{"formula": "InGaZnO4 (amorphous, low density, 4.75 g/cm³)", "case": "In atom (neighbours O at 2.01, 2.07, 2.14, 2.16 and 2.36 Å; nearest metal Ga at 3.29 Å; 4.99 Å from the defect) at an O vacancy (charge +1; the missing O was bonded to 1 In and 2 Ga; nearest metals Ga at 1.9 Å, In at 2.2 Å, Ga at 2.6 Å, Zn at 3.2 Å and Zn at 3.3 Å)", "xc": "LAK on r2SCAN geometries", "remark": "not checked against measurements; a learned potential made the glass; the isotropic part lacks core polarization; this form is never the stable one in HSE06", "Fermi contact term for ¹¹⁵In [MHz]": 144, "smallest-magnitude principal value of the ¹¹⁵In hyperfine tensor [MHz]": 140, "principal value of A(¹¹⁵In) with the second-largest magnitude [MHz]": 140, "largest-magnitude principal value of the ¹¹⁵In hyperfine tensor [MHz]": 152}